DFT results

[rev-vdW-DF2] bare NiAl(110), ordered monolayer of the carboxylic acid C5H10O2 (R-COOH → RCOO* + ½ H2, R = butyl), 3.46 molecules per nm², 2 per cell: total number of gauche linkages in the tails = 0 per cell, number of adsorbate–surface bonds averaged over the molecules = 2 per molecule, mean molecule–substrate oxygen–aluminum bond distance = 1.90 angstrom
[rev-vdW-DF2] unmodified tantalum (110), ordered monolayer of the thiol C11H25NS (R-SH → RS* + ½ H2, R = 11-aminoundecyl), 5.21 molecules per nm², 2 per cell: total number of gauche linkages in the tails = 0 per cell, number of adsorbate–surface bonds averaged over the molecules = 3.5 per molecule, mean molecule–substrate sulfur–tantalum bond distance = 2.53 angstrom
[rev-vdW-DF2] rutile SnO2, clean (110) surface, ordered monolayer of the phosphonic acid C12H27O3P (R-PO(OH)2 → RPO3H* + H*, R = dodecyl, H* on a surface anion), 4.66 molecules per nm², 2 per cell (remark: sensitive to the slab's thickness; not every molecule is bonded to the surface): total number of gauche linkages in the tails = 0 per cell, number of adsorbate–surface bonds averaged over the molecules = 1 per molecule, mean molecule–substrate oxygen–tin bond distance = 2.12 angstrom
[rev-vdW-DF2] unmodified iridium (111), ordered monolayer of the sulfonic acid C4H10O3S (R-SO3H → RSO3* + ½ H2, R = butyl), 5.24 molecules per nm², 1 per cell: total number of gauche linkages in the tails = 0 per cell, number of adsorbate–surface bonds averaged over the molecules = 3 per molecule, mean molecule–substrate oxygen–iridium bond distance = 2.25 angstrom
[rev-vdW-DF2] bare Pt(111), ordered monolayer of the phosphonic acid C12H24F3O3P (R-PO(OH)2 → RPO3H* + ½ H2, R = 12,12,12-trifluorododecyl), 4.28 molecules per nm², 2 per cell: total number of gauche linkages in the tails = 0 per cell, number of adsorbate–surface bonds averaged over the molecules = 2 per molecule, mean molecule–substrate oxygen–platinum bond distance = 2.17 angstrom
[rev-vdW-DF2] Si(110) with a full monolayer of atomic H in atop positions, ordered monolayer of the alkyne C20H38 (Si-H* + R-C≡CH → Si-CH=CHR*, R = octadecyl), 3.19 molecules per nm², 2 per cell: total number of gauche linkages in the tails = 0 per cell, number of adsorbate–surface bonds averaged over the molecules = 1 per molecule, mean molecule–substrate carbon–silicon bond distance = 1.87 angstrom
[rev-vdW-DF2] bare AlN(10-10) surface, ordered monolayer of the phosphonic acid C11H25O4P (R-PO(OH)2 → RPO3H* + H*, R = 11-hydroxyundecyl, H* on a surface anion), 2.59 molecules per nm², 2 per cell (remark: protons moved, so the layer isn't quite the equation's product): total number of gauche linkages in the tails = 2 per cell, number of adsorbate–surface bonds averaged over the molecules = 2 per molecule, mean molecule–substrate oxygen–aluminum bond distance = 1.77 angstrom
[rev-vdW-DF2] bare Ni(111), ordered monolayer of the carboxylic acid C12H25NO2 (R-COOH → RCOO* + ½ H2, R = 11-aminoundecyl), 3.85 molecules per nm², 1 per cell: total number of gauche linkages in the tails = 0 per cell, number of adsorbate–surface bonds averaged over the molecules = 2 per molecule, mean molecule–substrate oxygen–nickel bond distance = 1.94 angstrom
[rev-vdW-DF2] bare Mo2N(001) in its β phase, ordered monolayer of the thiol C18H38S (R-SH → RS* + ½ H2, R = octadecyl), 5.54 molecules per nm², 1 per cell (remark: r2SCAN+rVV10's magnetism here may be an artefact): total number of gauche linkages in the tails = 0 per cell, number of adsorbate–surface bonds averaged over the molecules = 2 per molecule, mean molecule–substrate sulfur–molybdenum bond distance = 2.52 angstrom
[rev-vdW-DF2] bare Ag(111), ordered monolayer of the sulfonic acid C12H26O3S (R-SO3H → RSO3* + ½ H2, R = dodecyl), 4.63 molecules per nm², 1 per cell: total number of gauche linkages in the tails = 0 per cell, number of adsorbate–surface bonds averaged over the molecules = 3 per molecule, mean molecule–substrate oxygen–silver bond distance = 2.31 angstrom
[rev-vdW-DF2] bare CoSi2(111), ending in a Si-Co-Si trilayer, ordered monolayer of the thiol C10H5F17S (R-SH → RS* + ½ H2, R = 1H,1H,2H,2H-perfluorodecyl), 3.28 molecules per nm², 2 per cell: total number of gauche linkages in the tails = 0 per cell, number of adsorbate–surface bonds averaged over the molecules = 2 per molecule, mean molecule–substrate sulfur–silicon bond distance = 2.21 angstrom, mean molecule–substrate sulfur–cobalt bond distance = 2.29 angstrom
[rev-vdW-DF2] rutile GeO2, clean (110) surface, ordered monolayer of the phosphonic acid C4H11O3P (R-PO(OH)2 → RPO3H* + H*, R = butyl, H* on a surface anion), 3.74 molecules per nm², 2 per cell (remark: sensitive to the slab's thickness; a proton has passed between the heads, so the equation gives their average form): total number of gauche linkages in the tails = 0 per cell, number of adsorbate–surface bonds averaged over the molecules = 1.5 per molecule, mean molecule–substrate oxygen–germanium bond distance = 1.93 angstrom